Computed values

PET-OMat-S (machine-learned potential) run on Nb4SnAuC2 in C2/m (remark: doubtful: the cell and its end members may not have kept one structure) finished: ΔE_mix vs. P63/mmc Nb2AuC and P63/mmc Nb2SnC = -34.95 meV atom⁻¹